Calculated properties

CaHfTiPt2 [No. 119] by DFT (r2SCAN) → energy of formation -0.91 eV per atom
Ti3Rh2Pt [P4/mmm] by hybrid DFT (HSE06) (remark: doubtful: it includes the strain energy of another functional's geometry) → energy of formation -0.92 eV per atom
Al2B2P3Sb [No. 160] by hybrid DFT (HSE06) → energy of formation -0.23 eV per atom
TiV2MoO6 [No. 146] by MS-B86bl (remark: doubtful: it includes the strain energy of another functional's geometry) → energy of formation -2.22 eV per atom